Q: What does HSE06 give for a Si vacancy with 4 N in place of 4 C beside it near the interface of nitrided SiO2 on the polar faces of 4H-SiC (3.2 Å deep on the 4H-SiC side of interface 1, nitrided SiO2/Si-face 4H-SiC(0001)) (remark: one site in one model; this method missed its lab check)?
A: The thermodynamic transition level ε(+2/0) relative to the 4H-SiC valence band maximum is 0.66 eV.